Calculations on barium incorporated on the strontium sublattice in SrLaCu$_{2}$As$_{2}$ (P$\bar{3}$m1) (1 out of 4) with r²SCAN yield a DOS within ~0.4 eV of E$_{F}$ of 0.341 states/eV per atom.
Calculations on TiNb2Mo3 (P4/mmm) with BEEF-vdW yield a DOS within ~0.4 eV of E$_{F}$ of 1.091 states/eV per atom.
Calculations on BaMgAg$_{2}$In$_{2}$ (C2/m) with r²SCAN yield a DOS within ~0.4 eV of E$_{F}$ of 0.476 states/eV per atom.
Calculations on Mg$_{2}$NiCu$_{3}$ (R$\bar{3}$m) with HSE yield a DOS within ~0.4 eV of E$_{F}$ of 0.272 states/eV per atom.